Computed values

Calculations on MgSn2ZnSe4 (P-42m) with EV93 yield a hole mass (harmonic mean over directions) of 0.514 m_e.
With r²SCAN, we obtain for Ba3Sr3As4P2 (P-62m, hexagonal) a hole mass (harmonic mean over directions) of 0.677 m_e, a shear modulus (Hill average) of 22.51 GPa, a Young's modulus (Hill average) of 57.00 GPa, an elastic constant C11 of 67.17 GPa and an elastic constant C12 of 28.40 GPa.